Calculations on monoclinic Hf2NiP [P21/m, monoclinic] (r2SCAN structure, axes b < a < c) with LAK yield a vF (Fermi-surface average) of 4.21 ×10⁵ m/s.
With r2SCAN, we obtain for H at an interstitial site in a-InGaZnO4 (charge -1, with H bonded to Zn at 1.71 Å, In at 1.93 Å, and 2.53 Å from the nearest O) (remark: a learned potential made the glass; this method's wavenumbers just missed their lab check) a highest harmonic wavenumber of H of 1562 1/cm and a net charge on H by Bader partitioning of -0.45 e.
Calculations on the reaction Si-H* + Ru(cymene)(chd) → Si-Ru(cymene)(chd·H)* (Ru(cymene)(chd) = (1,3-cyclohexadiene)(p-cymene)ruthenium) on Si(100)-2×1:H, with a single H on every dimer atom (1.18 nm² cell) with rev-vdW-DF2//r2SCAN+rVV10 (remark: not checked against measurements; the path runs on past a lower product) yield a reaction energy to the adsorbed products, relative to the separated reactants of -0.59 eV.
With r2SCAN on r2SCAN+rVV10 geometries, we obtain for a freestanding (001)-oriented tetragonal ZrO2 (P42/nmc) thin film with a thickness of 6 cation layers (indexed on a 3.6 × 3.6 × 5.2 Å cell, with 2 HF taken up on each face per 26 Å² cell) (remark: not checked against measurements; it may have no barrier to the lower form; only metastable) a surface formation energy (mean of both faces, relative to the crystal and free HF at 0 K) of -0.62 J m⁻², an energy with respect to the bulk monoclinic (P21/c) phase and isolated HF at 0 K of -86.8 meV per cation and an energy of adsorption on the initially bare film, per HF (negative when energetically favoured) of -1.617 eV.
Calculations on an O atom (bonded to 1 Ga and 3 Zn at 1.87 to 2.11 Å) in Ga-Zn-O in the amorphous phase (Ga:Zn at. ratio 1:1) (defect-free, quenched sample 2) with HSE06 on r2SCAN geometries (remark: such values missed their lab check; a learned potential made the glass; the sign means little, as η is near 1) yield a ¹⁷O C_Q of 4.02 MHz.
With r2SCAN+rVV10, we obtain for the reaction [C2F3O2]* + Ru(tmm)(CO)3 → [C2F3O2]Ru(tmm)(CO)2* + CO (Ru(tmm)(CO)3 = tricarbonyl(trimethylenemethane)ruthenium) at a full inhibitor layer of CF3COOH (bound by CF3COOH → C2O2F3* + ½ H2; 6.3 per nm²), less one molecule per cell, on clean Ru(0001) (1.57 nm² cell) (remark: not checked against measurements; a higher saddle may lie on the way; an unconfirmed saddle) a transition-state energy relative to the separated reactants of 2.38 eV and an activation energy from the adsorbed state of 2.73 eV.
Calculations on GaN (wurtzite, P6_3mc) ((0001) film at +1% biaxial strain, single domain) with LDA (remark: not checked against measurements) yield a piezoelectric stress coefficient e33 of 0.92 C m⁻², a piezoelectric stress coefficient e31 of -0.37 C m⁻², a piezoelectric stress coefficient e15 of -0.27 C m⁻² and an effective thin-film piezoelectric coefficient e31,f of -0.59 C m⁻².
Calculations on *CF2O → *CFO + *F over W(110) with RPBE//rev-vdW-DF2 (remark: not checked against measurements) yield a ΔE of reaction with adsorbates at infinite separation of -1.86 eV.
Calculations on the first intermediate in the aqueous cleavage of the Si-N bond of Si(OPO(OH)2)(OH)2-NHSiH3 (a cluster model of nitride in phosphoric acid) by water (helped by H3PO4) (3 further explicit waters, etchant at 1 mol/L, associative path; at this point: adduct) with B3LYP-D4/C-PCM yield a Si-N bond distance (bond to the leaving group) of 1.972 Å.
With DD-RSH-CAM, we obtain for the Mn_{i} defect in 2H-aluminum nitride (remark: a lower state may be missing; less sure for a partly filled d or f shell; this method missed its lab check) a transition level ε(2+/3+) measured from the VBM of 0.55 eV, a transition level ε(2+/3+) measured down from the CBM of 5.84 eV, a transition level ε(+/2+) measured from the VBM of 4.45 eV, a transition level ε(+/2+) measured down from the CBM of 1.94 eV, a transition level ε(0/+) measured from the VBM of 5.57 eV and a transition level ε(0/+) measured down from the CBM of 0.82 eV.
With r2SCAN+rVV10, we obtain for the etch step *Hf + *NH2 + HF(g) + H2O(g) → *Hf-F + H2O(g) + NH3(g) (HF turning NH2 into NH3, with H2O as the proton's relay) on aminated monoclinic HfO2(001), with 3.8 bridging NH2 and 3.8 bridging OH per nm² (1.06 nm² cell) (remark: the surface is metastable, as it has a lower form) a ZPE(TS) − ZPE(adsorbed state) of -0.08 eV, a ΔZPE of the transition state relative to the separated reactants of 0.10 eV, a zero-point-energy correction to the reactant co-adsorption energy before reaction of 0.18 eV and a zero-point energy correction to the reaction energy, from separated reactants to separated products of 0.00 eV.
With CCSD(T)//ωB97X-D3(BJ), we obtain for gaseous CoI(CO) (name: carbonyliodocobalt) (remark: not checked against measurements; a ground state's spin is unsure) an adiabatic IE of 8.55 eV.
Calculations on the reaction O-H* + MoO2Br2 → O-MoO2Br* + HBr on Cu2O(100) with 5.6×10¹⁴ cm⁻² bridging OH (copper native oxide model) (1.43 nm² cell, gas at 10 Pa) with transition-state theory on optB88-vdW//r2SCAN+rVV10 (remark: r2SCAN+rVV10 missed its lab check on sticking probabilities; an electron probably moves on adsorption; its electronic state is in doubt; the path was followed in a higher electronic state) yield a lg(r_net / s⁻¹) per site, competing pathways excluded, T = 150 °C of 4.1, a lg(r_net / s⁻¹) per site, competing pathways excluded, T = 250 °C of 3.6, a lg(r_net / s⁻¹) per site, competing pathways excluded, T = 350 °C of 3.0 and a lg(r_net / s⁻¹) per site, competing pathways excluded, T = 450 °C of 2.5.
With PBEsol on HSE06 geometries, we obtain for the H_{i}-B_{Si} associate in α-quartz silica (charge -1, spin 1/2, about C1 symmetry, nucleus: Si with 4 O at 1.58 to 1.63 Å, 2.37 Å from the atom with the most spin) (remark: this charge is never the stable one; the isotropic part lacks core polarization) a ²⁹Si isotropic hf coupling (Axx + Ayy + Azz)/3 of 5.42 MHz and an anisotropic ²⁹Si hyperfine constant b (A∥ = a + 2b) of -0.61 MHz.
Calculations on *CH4 → *CH3 + *H over Mo(110) with RPBE//rev-vdW-DF2 (remark: not checked against measurements) yield a ΔE of reaction with adsorbates at infinite separation of -0.33 eV.
Calculations on gaseous GeClI3⁺ (doublet, cation of: chlorotriiodogermane) with ωB97X-D3(BJ) yield a Hirshfeld atomic charge of Ge of 0.32 e, a Hirshfeld atomic charge of Cl of -0.02 e, a minimum Hirshfeld charge on a single I atom of 0.15 e, a most positive I net atomic charge by Hirshfeld partitioning of 0.27 e, a Hirshfeld spin population on the Ge atom of 0.01 and a Hirshfeld spin population on the Cl atom of 0.00.
Calculations on the reaction MoOCl4* + H2 → MoHOCl3* + HCl on MoCl5 → MoCl4* + Cl* product state on amorphous Ta2O5 with 4.7 OH/nm² (relaxed, with one surface O detached and bound to Mo) (1.27 nm² cell, gas at 10 Pa) with transition-state theory on optB88-vdW//r2SCAN+rVV10 (remark: not checked against measurements; one patch of a glass that a learned potential made; the precursor's own reaction is doubtful; the reference surface relaxed to a lower form; the slab has a lower form) yield a lg(r_net / s⁻¹) per site, competing pathways excluded, T = 150 °C of -11.3, a lg(r_net / s⁻¹) per site, competing pathways excluded, T = 250 °C of -8.6, a lg(r_net / s⁻¹) per site, competing pathways excluded, T = 350 °C of -6.9 and a lg(r_net / s⁻¹) per site, competing pathways excluded, T = 450 °C of -5.6.
Calculations on a regular Si-Si bond with added NH near the interface of nitrided SiO2 on Si(001) (1.2 Å into the Si from interface 1) with r2SCAN (remark: one site in one model; shallow levels aren't counted; a lower structure may be missing) yield a charge state of lowest formation energy over the whole Si band gap of 0.00 e.
Calculations on an In atom (bonded to 5 O at 2.04 to 2.30 Å) in amorphous In-Ga-Zn oxide (In:Ga:Zn = 5:1:6) (defect-free, quenched sample 4) with HSE06 on r2SCAN geometries (remark: such values missed their lab check, which had only other elements; a learned potential made the glass; the sign means little, as η is near 1) yield a ¹¹⁵In nuclear quadrupole coupling constant (C_Q) of -169 MHz.
With harmonic transition-state theory on rev-vdW-DF2, we obtain for the surface step NH2* + O* → NH* + OH* on the Ni/Si-terminated (111) face of NiSi (remark: this method missed its lab check on barriers; no saddle was found on the path) a log10 of the forward rate constant in s⁻¹ at 200 °C, per site at unit coverages of 5.7, a log10 of the forward rate constant in s⁻¹ at 300 °C, per site at unit coverages of 6.8, a log10 of the forward rate constant in s⁻¹ at 400 °C, per site at unit coverages of 7.6 and a log10 kb (s⁻¹ per site, unit coverages) at 300 °C of 9.6.
With rev-vdW-DF2, we obtain for an R-type WS2 homobilayer with AbA BcB stacking (at +1% biaxial strain, sites lettered from the bottom, anions in capitals) (remark: not checked against measurements; sensitive to the choice of valence shells) a distance from the top atomic plane of the lower layer to the bottom atomic plane of the upper layer of 3.040 Å.
With ωB97X-D3(BJ), we obtain for gaseous Ge(iPr)Cl3⁻ (doublet, anion of: trichloro(isopropyl)germane) a distance from central Ge to ligand C of 1.988 Å, a smallest germanium–chlorine internuclear separation (central atom to ligand) of 2.233 Å, a maximum Ge–Cl distance (central atom to ligand) of 2.393 Å, a min ∠C-Ge-Cl of 95 degrees, a widest C–Ge–Cl angle of 102 degrees and a minimum Cl-Ge-Cl angle of 101 degrees.
Calculations on the C_{i}-Si_{C} associate in 4H-silicon carbide (4H polytype, charge 0, C1 symmetry, local vibrational mode: the highest of 3, mainly a stretch of C-C) with HSE06 at r2SCAN's lattice yield a harm. freq. of 1279 1/cm.
With ωB97M-V//ωB97X-D3(BJ), we obtain for the H⁻ + SiHFBr dissociation channel of isolated SiH2FBr⁻ (remark: not checked against measurements) an E_diss at 0 K of 3.26 eV.